Formula, System, Theory, Shortest distance from the molecule's O to the surface's Cu [Å], Height of the precursor's Ru above the undisturbed layer's top heavy atom [Å], Net Bader charge of the adsorbed molecule [e]
bare Cu(111) slab, "RuO4 adsorbed on a full inhibitor layer of 3-hexyne (bound by hexyne → C6H9* + ½ H2; 2.7 per nm²), less one molecule per cell,, 1.48 nm² of surface per supercell", r²SCAN+rVV10, 1.94, -1.0, -2.13